First-principles data

Compound & Symmetry & Case & Functional & Remark & Formation energy E$_f$ [eV] \\
\hline
hexagonal ScRuGa & P-62m & neutral vacant gallium site (next to 6 Ru and 3 Sc), 27-atom cell, from the pure elements & PET-OMAD-S (machine-learned potential) & - & 3.1 \\
hexagonal Sr$_2$Au$_2$PAs & P-6m2 & neutral vacant gold site (next to 3 P), 24-atom cell, from the pure elements & MACE-MPA-0 (machine-learned potential) & - & 0.6 \\
monoclinic La$_2$NiGeO$_6$ & C2/m & neutral lithium interstitial, 30-atom cell, from the pure elements & DFT-PBEsol & not the ground state & 1.5 \\
monoclinic Ge$_3$BiGaTe$_6$ & Cm & neutral vacant germanium site (site 2 of 3), 33-atom cell, from the pure elements & PET-OMat-S (machine-learned potential) & doubtful: it includes the strain energy of another functional's geometry & 1.0 \\
tetragonal Ba$_2$AgZn$_4$Ge$_3$ & P-4m2 & neutral vacant zinc site (site 2 of 3), 40-atom cell, from the pure elements & PET-OMAD-S (machine-learned potential) & - & 1.0 \\
tetragonal TiV$_2$MoO$_{10}$ & P4 & neutral vacant vanadium site, 28-atom cell, from the pure elements & TM & doubtful: it includes the strain energy of another functional's geometry & 10.2 \\
rhombohedral VRuCoSi$_3$ & R3m & neutral vacant ruthenium site, 24-atom cell, from the pure elements & DFT-HSE06 & doubtful: it includes the strain energy of another functional's geometry & 1.4 \\
rhombohedral Al$_4$PAsSb$_2$ & R3m & neutral vacant aluminum site (next to 1 P and 3 Sb), 32-atom cell, from the pure elements & DFT (LDA) & doubtful: it includes the strain energy of another functional's geometry & 2.6 \\
tetragonal Zr$_5$Ag & P4/mmm & neutral vacant zirconium site (site 1 of 3), 24-atom cell, Ag-rich & DFT-HSE06 & doubtful: it includes the strain energy of another functional's geometry & 2.3 \\
rhombohedral Eu$_2$PI & R-3m & neutral vacant europium site, 28-atom cell, from the pure elements & DFT-r2SCAN & - & 3.0 \\
triclinic CaGa$_4$ & P-1 & neutral vacant gallium site (site 2 of 2), 25-atom cell, Ga-rich & DFT-PBEsol & - & 0.7 \\
monoclinic Cd$_3$Hg$_2$Te$_5$ & Cm & neutral tellurium-on-mercury antisite (site 2 of 2), 30-atom cell, from the pure elements & PET-OMat-S+D3(BJ) (machine-learned potential) & - & 1.4 \\
PtNiCuAl3 & P3m1 & neutral Cu-on-Pt antisite, 36-atom cell, from the pure elements & DFT (LDA) & doubtful: it includes the strain energy of another functional's geometry & 1.8 \\
trigonal HfTi$_9$Ge$_6$ & P312 & neutral vacant titanium site (site 4 of 4), 32-atom cell, from the pure elements & DFT-r2SCAN & - & 2.4 \\
SrCrF4 & I4/mcm & neutral F vacancy, 24-atom cell, from the pure elements & DFT-r2SCAN & - & 6.1 \\
rhombohedral Cd$_2$Zn$_3$Te$_5$ & R3m & neutral zinc-on-tellurium antisite (site 4 of 5), 40-atom cell, from the pure elements & DFT-r2SCAN & doubtful & 3.6 \\